DFT results

According to r²SCAN, tetragonal Ruddlesden-Popper Sr3Hf2O7(0 0 1) has a surface energy of 0.93 J m-2.

According to PBEsol, 3C-AlGaN2 (thickness 20 µm, doping 2.5e16 cm⁻³) has an energy relative to the phase-separated binaries of 16.0 meV atom⁻¹.

According to VASP (PBEsol), silicon containing 1×10¹⁷ boron atoms per cubic centimeter at a strain of −0.55% has a dopant binding energy E_B of 36.0 meV, a r_rms of 2.99 nm and a carrier freeze-out temperature of 145 K.

At the DFT code (PBEsol) level, Si: silicon with 1 B, 1 P and 1 H added, and 1 Si removed, in charge state +1, structure 16a048 shows an E_rel (start = 0) of -0.69 eV.

At the r2SCAN+rVV10 level, TiAl3-type Pd3In(1 0 0) (I4/mmm) shows a surface energy of 1.78 J m-2.

At the r²SCAN level, rhombohedral Er3 Pt4 (R-3) shows a mass per unit volume of 15.41 g/cm3, a decomposition energy (negative if stable) of -10 meV atom⁻¹ and a Fermi-level density of states of 0.33 per eV per atom.

According to r2SCAN+rVV10, tetragonal Ge3 Ir1 Th1(1 0 0) (I4mm) has an E_vac − E_F of 4.09 eV.

According to HSE06, orthorhombic Ba1 In2 Te4 (Cccm) has a calculated direct band gap of 1.84 eV.

At the r²SCAN level, cubic H6 Li2 Pt1 (Fm-3m) shows a total magnetic moment per atom of 0.00 μ_B/atom.

At the r2SCAN+rVV10 level, orthorhombic As1 Be1 S3 Tl1 (Cmce) shows a total magnetic moment per atom of 0.00 μ_B/atom.

According to RPBE, Au supported on Ag-covered Pd(111) under an external strain of +1.5% has a d-band centre position E_d of -3.51 eV, a minimum exchange energy with the second layer of 0.05 eV and an electrochemical dissolution potential of 1.56 V.

According to HSE06, 1T-ZrS2 has a calculated direct band gap of 2.39 eV.

According to PBE, cubic S7 Th8 (Fm-3m) has a V/N of 24.6 Å^3/atom.

At the r²SCAN level, Y2PaPO4 (R-3m) shows a mass per unit volume of 6.78 g/cm3, a decomposition energy (negative if stable) of 27 meV atom⁻¹ and an E_coh per atom of 7.11 eV atom⁻¹.

When O2 Po1 (Fm-3m) is measured, the density is 8.9 g/cm³ (cubic, 298 K). At the r²SCAN level, cubic O2 Po1 (Fm-3m) shows a mass per unit volume of 9.85 g/cm3 and an E_coh per atom of 3.60 eV atom⁻¹.

According to r²SCAN, Hf2CuCd (P4mm) has a V/N of 19.0 Å^3/atom.